We ran r2SCAN+rVV10 on BeMgTe₂(103) surface in I-42d and found that its γ_surf is 0.61 J/m².
We ran r2SCAN+D4 on the (201) surface of LiCdBi in Pnma and found that its γ_surf is 0.38 J/m².
When the (110) surface of In3Ti2S8 in Imm2 is calculated with DFT (r2SCAN), the γ_surf is 0.25 J/m².
We ran DFT (r2SCAN) on NiMnZr(102) surface in Amm2 and found that its γ_surf is 2.05 J/m².
When antimony telluride(0001) surface in R-3m is calculated with r2SCAN+rVV10, the γ_surf is 0.16 J/m².
We ran DFT (r2SCAN) on V₃Al₂GaO₁₂(116) surface in I-4 and found that its γ_surf is 0.80 J/m².
We ran DFT (r2SCAN) on the (110) surface of NaPF6 in Fm-3m and found that its γ_surf is 0.22 J/m².
When the (301) surface of K2HgZnH4 in I-42m is calculated with DFT (r2SCAN) (remark: perhaps lowered by a distortion), the γ_surf is 0.17 J/m².
We ran DFT (r2SCAN) on the (0001) surface of Zr5Pb3Si in P63/mcm and found that its γ_surf is 1.53 J/m².
When the (116) surface of CoPd5ZnS2 in I-4m2 is calculated with DFT (r2SCAN), the γ_surf is 0.95 J/m².
When Sn₃Sc₂Sb₂S₁₂(001) surface in C2/m is calculated with r2SCAN+rVV10, the γ_surf is 0.10 J/m².
When the (310) surface of BeAl2O4 in Fd-3m is calculated with DFT (r2SCAN) (remark: may be polar), the γ_surf is 2.07 J/m².
When RuMnBaNaO₆(110) surface in F-43m is calculated with DFT (r2SCAN), the γ_surf is 0.86 J/m².
We ran r2SCAN+rVV10 on Sn₂ScSbS₆(031) surface in P2₁ and found that its γ_surf is 0.33 J/m².
When FeMnF₅(201) surface in Pnma is calculated with r2SCAN+U, the γ_surf is 0.41 J/m².
When Ti₄Hf₃Na₄RbTe₁₄(0001) surface in P-3m1 is calculated with DFT (r2SCAN), the γ_surf is 0.04 J/m².
We ran r2SCAN+rVV10 on ordered SnTe₀.₂₅S₀.₇₅(100) surface in Pm-3m (remark: perhaps lowered by a distortion) and found that its γ_surf is 0.18 J/m².
We ran DFT (PBEsol) on B20 manganese monogermanide(210) surface and found that its γ_surf is 1.80 J/m².
We ran DFT (r2SCAN) on Sn₄Ba₃Ge₂(10-13) surface in P-3m1 and found that its γ_surf is 0.57 J/m².
When half-Heusler NiTiGe(100) surface in F-43m (NM calculation) is calculated with DFT (r2SCAN), the γ_surf is 2.37 J/m².
When Na₆K₂RbSb₃(0001) surface in P-3m1 is calculated with DFT (r2SCAN), the γ_surf is 0.28 J/m².
We ran DFT (r2SCAN) on the (100) surface of Cr9Ga2Si in P42/mmc and found that its γ_surf is 1.82 J/m².
We ran DFT (r2SCAN) on magnesium orthosilicate(11-21) surface in P-3m1 (remark: perhaps lowered by a distortion) and found that its γ_surf is 1.70 J/m².
When MoPt₂O₇(010) surface in P2₁/c is calculated with DFT (r2SCAN) (remark: perhaps lowered by a distortion), the γ_surf is 1.44 J/m².